Simulation summary

MS0 predicts that a (100) film of Ti2Pt (about 8 Å thick, with Ag for the outermost Pt) has a work function φ of 3.66 eV.
rev-vdW-DF2 gives TaV<sub>2</sub>N(0 1 0) (#12) (slab thickness = 8.7 Å) a work function φ of 4.60 eV.
TASK gives the (11-20) surface of TaCo2NiSi5 (P3m1) (7.6 Å film) a work function φ of 4.53 eV.
DFT (LDA) predicts that Ag<sub>3</sub>Ga<sub>2</sub>(10-11) (#148) (slab thickness = 12.0 Å) has a work function φ of 4.54 eV.
r²SCAN+rVV10 predicts that CaCo<sub>4</sub>Sn<sub>6</sub>(0 0 1) (#121) (slab thickness = 13.9 Å) has a work function φ of 4.65 eV.
optB86b-vdW gives TiTaMoRh(1 1 0) (#216) (slab thickness = 11.1 Å) a work function φ of 4.72 eV.
hybrid DFT (HSE06) predicts that a (100) thin film of VTaC<sub>2</sub> (thickness ≈ 13 Å, Nb substituted for the outermost V) has a work function φ of 3.47 eV.
HSE12 gives Mg<sub>4</sub>IrPtIn<sub>2</sub>(11-20) (#187) (slab thickness = 11.5 Å) a work function φ of 4.25 eV.
DFT (PBEsol) gives the (10-10) surface of AgF (P63/mmc) (13.2 Å film) a work function φ of 5.60 eV.
r²SCAN+D3(BJ) predicts that MgScCu<sub>2</sub>(1 1 0) (#225) (slab thickness = 6.7 Å) has a work function φ of 3.68 eV.
DFT (r2SCAN) gives the (110) surface of Ca3Ag2Zn (P4/mmm) (5.1 Å film) a work function φ of 2.78 eV.
DFT (r2SCAN) predicts that InAuCuBi(11-20) (#156) (slab thickness = 6.5 Å) has a work function φ of 4.47 eV.